First-principles data

| compound | space group | system | method | result | experiment |
|---|---|---|---|---|---|
| InSb | F-43m | lattice fixed to that of GaSb | DFT-PBE | G_VRH 17.74 GPa; polycrystalline Young's modulus (Hill) 49.83 GPa; c11 100.7 GPa; c12 79.66 GPa; c44 25.17 GPa | unstrained InSb (zincblende, F-43m): shear modulus 24.2 GPa (isotropic polycrystal average), Young's modulus 61.9 GPa (isotropic polycrystal average) |
| PtTi3GeSi3 | Pm | - | PET-OMat-S (machine-learned potential) | G_VRH 49.89 GPa; polycrystalline Young's modulus (Hill) 131.9 GPa | - |